Calculated properties

DFT (r2SCAN) gives defect chalcopyrite HgGa2S4 (I-4) a density of states effective mass for electrons of 0.22 m_0, a NC (300 K) of 2.6e+18 cm^-3, a ΔE to next CB of 1.87 eV, a hole eff. mass of 1.3 m_0, a hole density-of-states effective mass of 3.3 m_0 and a valence band effective density of states Nv at 300 K of 1.5e+20 cm^-3. r²SCAN+rVV10 predicts that Hf3TeBr7 (Cm) has a CBM effective mass of 2.70 m_0. r²SCAN+rVV10 gives PbSe (Pm-3m) an imaginary part of the interband dielectric function at 3 eV of 21 and an imaginary part of the interband dielectric function at 5 eV of 7.5. DFT (r2SCAN) gives AlP3 (R-3m) a plasma energy ħω_p of 1.08 eV, an rms band velocity at the Fermi level of 4.75 ×10⁵ m/s, a ρ0 × λ of 204 ×10⁻¹⁶ Ω m², a plasma frequency along the direction where it is lowest of 1.07 eV, a Drude plasma energy (maximum over directions) of 1.09 eV and a ρλ product along the best axis of 203 ×10⁻¹⁶ Ω m². r²SCAN+U shifted to the HSE06 gap gives TlCe(SO4)2 (R-3m) a n∞ of 1.70, an optical dielectric constant of 2.88, an index of refraction n for 589 nm light of 1.71, a long-wavelength refractive-index anisotropy of 0.004, a birefringence Δn at 589 nm of 0.004 and an Abbe number (νd) of 74. DFT (r2SCAN) predicts that HfZrIn2 (Cmmm) has a Hf 5d orbital occupancy per atom of 3.1, a Hf 5d-band center vs. EF (occupied states) of -1.76 eV, a Zr 4d orbital occupancy per atom of 3.2, a Zr 4d-band center vs. EF (occupied states) of -1.60 eV, an In 5s orbital occupancy per atom of 1.0 and an In 5s-band center vs. EF (occupied states) of -6.28 eV. DFT (r2SCAN) predicts that Mn2CrSi (Fm-3m) has a L* of 74, a redness (a*) of 6, a colour coordinate b* of 0.00 and a C*ab of 6. DFT (r2SCAN) predicts that C15 TiCo2 (Fd-3m) has an unscreened plasma energy of the conduction electrons of 3.36 eV, a lowest plasmon frequency of 9.81 eV, a localized surface plasmon resonance quality factor −ε1/ε2 at 633 nm of 0.30, a total solar absorptance of an opaque surface of 36 %, a visible light transmittance of a 10 nm film of 20 % and a mean interband ε″ (800–2500 nm) of 60.